{"compound": "clean (0001) surface of β-Si3N4", "system": "surface Si atom (bonded to 3 N, and to F of the adsorbate; 0.2 Å below the adsorbate-free surface's top heavy atom; one of 2 alike) beside reacted XeF2 (split into Xe (on Si) and 2 × F (on Si)), θ = 0.67 nm⁻²", "method": "r2SCAN ΔSCF on r2SCAN+rVV10 geometries", "remark": "its lab check passed, but had no case like this; the surface is metastable, as it has a lower form; other products may be lower; functionals disagree widely", "Si 2p3/2 core ionization energy (relative to the vacuum level of the surface with no adsorbate, calibrated using one experimental peak) [eV]": 107.07, "Si 2p3/2 CLS relative to the substrate component [eV]": 0.27, "Si 2p3/2 CLS in the initial-state approximation, relative to the substrate peak [eV]": 0.39, "final-state relaxation term in BE(Si 2p3/2) − BE(substrate Si 2p3/2) [eV]": -0.12}
{"compound": "HfO2(001) (monoclinic, clean surface)", "system": "Si atom (bonded to 2 N and 2 C) of intact adsorbed SiMe2(NMe2)2, θ = 0.95 nm⁻²", "method": "PBEsol ΔSCF on r2SCAN+rVV10 geometries", "remark": "its lab check passed, but had no case like this; the surface is metastable, as it has a lower form; a bond of the surface opens", "Si 2p3/2 core ionization energy (relative to the vacuum level of the surface with no adsorbate, calibrated using one experimental peak) [eV]": 106.71}
{"compound": "bare Si(100) in the p(2×2) buckled-dimer reconstruction", "system": "surface Si atom (bonded to 3 Si, and to Cl of the adsorbate; 0.4 Å below the adsorbate-free surface's top heavy atom) beside reacted MoO2Cl2 (split into ClMoO2 (on Si) and Cl (on Si)), θ = 0.85 nm⁻²", "method": "PBEsol ΔSCF on r2SCAN+rVV10 geometries", "remark": "its lab check passed, but had no case like this; other products may be lower", "Si 2p3/2 core ionization energy (relative to the vacuum level of the surface with no adsorbate, calibrated using one experimental peak) [eV]": 105.07, "Si 2p3/2 CLS relative to the substrate component [eV]": 0.73}
{"compound": "Si0.5Ge0.5(100) with OH and H coadsorbed at the Si and Ge sites, respectively, of every dimer, on alternate sides of the row", "system": "surface Si atom (bonded to O and Ge, and to 2 F of the adsorbate; 0.4 Å below the adsorbate-free surface's top heavy atom) beside reacted F2 (split into 2 × F (on Si)), θ = 0.82 nm⁻²", "method": "PBEsol ΔSCF on r2SCAN+rVV10 geometries", "remark": "one random arrangement of the alloy; other products may be lower", "Si 2p3/2 core ionization energy (relative to the vacuum level of the surface with no adsorbate, calibrated using one experimental peak) [eV]": 106.42, "Si 2p3/2 CLS relative to the substrate component [eV]": 2.66}